Calculated properties

TiAlSi [P3212, #153] was studied in PBEsol, where its E_form equals -0.40 eV/atom.
PdSeO4 [C2/c, #15] was studied in HSE06, where its theoretical lowest direct band-gap energy E_dir equals 3.492 eV.